Simulation summary

crystal; case; functional; remark; result
luzonite Ga₃AlAs₄; C replacing Ga, an ordered alloy; r²SCAN; -; "number of unpaired electrons (q = +1) 0.0; number of unpaired electrons (q = 0) 1; number of unpaired electrons (q = -1) 0.0; μ_C in the PAW sphere at defect charge state q = 0 0.13 μB"
cubic scandium sesquioxide; Rh replacing Sc, on the 8a site with 6 O neighbours at a mean 2.12 Å; r²SCAN; the spin is unsure; "number of unpaired electrons (q = -4) 0.0; μ_Rh in the PAW sphere at defect charge state q = +3 1.44 μB; μ_Rh in the PAW sphere at defect charge state q = +2 1.27 μB; μ_Rh in the PAW sphere at defect charge state q = +1 0.75 μB; μ_Rh in the PAW sphere at defect charge state q = -1 0.83 μB; μ_Rh in the PAW sphere at defect charge state q = -2 1.73 μB"